We ran HSE06 band edges on the r2SCAN+rVV10 line-up on the Ru/o-HfO2/Ru stack in short circuit ((111)-oriented Pca2_1 film, (0001)-oriented metal) (6 cation planes thick, hcp Ru strained to fit the film, abrupt single-domain model, polarization counted from cubic fluorite, with 1/2 H added for each outermost cation at its top interface, polarized toward the top interface) (remark: this method missed its lab check) and found that its n-type Schottky barrier with polarisation pointing away from the interface is 2.53 eV, its EC − EF at the interface that the polarisation points towards is 2.64 eV, its p-type SBH (polarization away from the interface) is 3.61 eV and its Schottky barrier for holes ΦBp (P toward the contact) is 3.49 eV.
We ran r2SCAN on HSE06 geometries on a complex of chlorine at the oxygen position and silicon at the zirconium position (Cl_O–Si_Zr) in monoclinic ZrO2 (charge 0, spin 1/2, on the O site with 3 Zr at a mean 2.09 Å, about C1 symmetry, nucleus: Zr with 6 O at 2.11 to 2.30 Å and 1 Cl at 2.54 Å, with the most spin) (remark: hardly checked against measurements for such a metal; this charge is never the stable one; the orbital term is left out, and may be large; the isotropic part lacks core polarization; in a test radical the isotropic part was over 25% off the all-electron value) and found that its ⁹¹Zr dipolar hyperfine term T (A∥ = a_iso + 2T) is -8.70 MHz.
When the ligand transfer F* + GaCl3 → Cl* + GaFCl2, which hands Cl to a top Al atom (originally bonded to 2 O and 2 F) on amorphous Al2O3 with 7.2 F/nm² (1.11 nm² surface cell) is calculated with r2SCAN+rVV10 (remark: not checked against measurements; one patch of a glass that a learned potential made; the surface is metastable, as it has a lower form), the adsorption energy before reaction (negative if bound) is -1.55 eV, the overall reaction energy, separated reactants to separated products is 0.58 eV, the energy change from the separated reactants to the products as adsorbed, desorption not included is -0.50 eV and the E_des of the gaseous product is 1.09 eV.
We ran PBEsol ΔSCF on r2SCAN+rVV10 geometries on a C atom (in a molecule with no bond to the surface; bonded to 3 C and Pt) of intact adsorbed Pt(MeCp)Me3 on clean (110)-oriented NiAl surface (adsorbed at a surface density of 1.08 × 10¹⁴ per cm²) (remark: its lab check passed, but had no case like this; a charge-transfer final state, so the main line may lie higher) and found that its C 1s core-level binding energy relative to EF (calibrated against one experimental peak) is 285.12 eV.
When C on Si's site with added H near the interface of pseudomorphic Si0.75Ge0.25 on Si(001) (3.4 Å from interface 1 on the Si side) is calculated with HISS (remark: one site in one model; shallow levels aren't counted), the stable charge state q at EF = EV (Si0.75Ge0.25) is 1 e and the stable charge state for the Fermi level at the Si0.75Ge0.25 conduction band minimum is -1 e.
When interstitial O near the interface of amorphous HfO2 on amorphous In2O3 (3.1 Å into the amorphous HfO2 from interface 1, bonded to 3 Hf at charge 0, bonded to 3 Hf at charge -2, Fermi level at the VBM of amorphous In2O3, against O2 molecules) is calculated with HISS (remark: one site in one model; includes a wider rearrangement of the stack; the defect moves or rebonds away from this site; not converged with the cell's size; its depth differs with its charge; not checked against measurements), the formation energy of the -2 charge state is 3.32 eV.
We ran r2SCAN molecular dynamics on one impact of a neutral 25 eV Ar atom on initially bare Si(100), with buckled dimers (p(2×2)), after adding 13.5 Cl per nm² (incident along the normal, on a line that passes 1.76 Å from Cl 2.7 Å below the top and 1.50 Å from Si 7.7 Å below the top, slab at 0 K, depths below the host's highest atom, negative above it) (remark: one trajectory, not a mean) and found that its projectile–nearest-atom separation at 1.2 fs is 3.69 Å, its projectile–nearest-atom separation at 7.1 fs is 3.21 Å, its projectile–nearest-atom separation at 13 fs is 2.79 Å, its projectile–nearest-atom separation at 19.1 fs is 2.47 Å, its projectile–nearest-atom separation at 25.3 fs is 2.25 Å and its projectile–nearest-atom separation at 31.7 fs is 2.25 Å.
When Sn_2 cluster on the bare WC(0001) surface with W as the outermost layer (most stable structure located, not reacted with the substrate) is calculated with PBEsol (remark: the same calculation in r2SCAN+rVV10 missed its lab check; the program warned about an electronic state), the Eb/n relative to isolated gas-phase atoms (positive = bound) is 4.59 eV.
When Al on Hf's site next to S on O's site in monoclinic HfO2 (P21/c) (charge +3, at a 3-fold site of O, C1 symmetry) is calculated with HSE06 at r2SCAN's lattice, the mean S–O distance (defect S to 2 O neighbours) is 1.573 Å.
When Ag_i at the Cd-terminated core of the 30° Shockley partial in CdTe (F-43m) (Burgers vector 1/6⟨112⟩, line along ⟨110⟩, glide plane (111), core structure: glide set, unreconstructed, one defect per 18.5 Å of line) is calculated with r2SCAN (remark: this method missed its lab check in Si; includes the potential of a charged line, which depends on the cell), the defect–dislocation binding energy at EF = EV + 0.36 eV, positive for attraction is -0.17 eV and the defect–dislocation binding energy at EF = EV + 1.12 eV, positive for attraction is 0.62 eV.
When the reaction Ir(MeCp)(chd)* → Ir(chd)* + (MeCp)* on Ir(111) precovered with 5.6 CO per nm² (1.61 nm² cell, chd: 1,3-cyclohexadiene) is calculated with rev-vdW-DF2 (remark: DFT didn't follow the whole path), the breaking Ir-C bond distance at the TS is 2.14 Å, the transition-state imaginary-mode wavenumber with immobile slab atoms, sign dropped is 81 cm^-1, the Bader charge on the adsorbate in the transition state (net) is 0.63 e and the ZPE correction to Ea,fwd is -0.03 eV.
When the etch step *GaBr2 + HBr(g) → *GaBr2-Br + H (on 1 O) (HBr splitting its H-Br bond; once the site has reacted with 2 HBr) on bare β-Ga2O3(010) slab (1.37 nm² surface cell) is calculated with HSE06-D3(BJ)//r2SCAN+rVV10 (remark: not checked against measurements; other bonds change too; the surface is metastable, as it has a lower form), the relative energy of the product (separated reactants = 0) is -1.91 eV.